r2SCAN+rVV10 run on Cu₂MoTe₅ (P1) finished: formation energy = -0.06 eV/atom
r2SCAN+rVV10 run on La2Zn3P4 (Pmc21) finished: formation energy = -0.97 eV/atom
DFT (r2SCAN) run on Hf3BN5 (P4/ncc) finished: formation energy = -1.52 eV/atom
r2SCAN+rVV10 run on spinel mercury indium sulfide finished: formation energy = -0.66 eV/atom
DFT (r2SCAN) run on YCu2Si (Cmcm) finished: formation energy = -0.54 eV/atom
r2SCAN+rVV10 run on NiAs₂S₄ (Pbam) finished: formation energy = -0.22 eV/atom
DFT (r2SCAN) run on Mo₂CoNiPt₃ (Pmmn) finished: formation energy = -0.19 eV/atom
DFT (r2SCAN) run on HfV₂Co (P4/nmm) finished: formation energy = -0.06 eV/atom
r2SCAN+rVV10 run on Be4SnS4 (R3m) finished: formation energy = -0.95 eV/atom
r2SCAN+U run on Ag₄Cu₃F₁₀ (Immm) finished: formation energy = -1.51 eV/atom
r2SCAN+U+rVV10 run on Fe₃TeI₄ (Pc) finished: formation energy = -0.24 eV/atom
DFT (r2SCAN) run on BaSrHf₂N₄ (Cmc2₁) finished: formation energy = -1.40 eV/atom
r2SCAN+U run on YPtCrO₅ (P2₁2₁2₁) finished: formation energy = -2.29 eV/atom
r2SCAN+rVV10 run on CuTiS2 (P-3) finished: formation energy = -1.14 eV/atom
hybrid DFT (HSE06) run on cubic pyrochlore bismuth pyrotitanate finished: formation energy = -2.22 eV/atom
r2SCAN+rVV10 run on NiGa2Sb3 (P4/mmm) finished: formation energy = 0.09 eV/atom
r2SCAN+rVV10 run on ZnGeSb₂ (Pna2₁) finished: formation energy = -0.01 eV/atom
DFT (r2SCAN) run on silver(I) selenide (C2/m) finished: formation energy = -0.11 eV/atom [experiment: Ag2Se (P212121): formation enthalpy -38 kJ/mol (298 K)]
DFT (r2SCAN) run on Cu₂PtSi (Cmcm) finished: formation energy = -0.27 eV/atom
r2SCAN+rVV10 run on Pt₂Ga₂Te₅ (P3̄m1) finished: formation energy = -0.43 eV/atom
r2SCAN+rVV10 run on Ba₂Zn₅Mn₂As₂Te₄Se₂ (P4̄m2) finished: formation energy = -0.89 eV/atom
DFT (r2SCAN) run on Mo₃Ag₂Si₅ (P4/nmm) finished: formation energy = -0.25 eV/atom
DFT (r2SCAN) run on Zn3WO5 (P1) finished: formation energy = -1.74 eV/atom
DFT (r2SCAN) run on Ti₄Mn (P2₁3) finished: formation energy = 0.01 eV/atom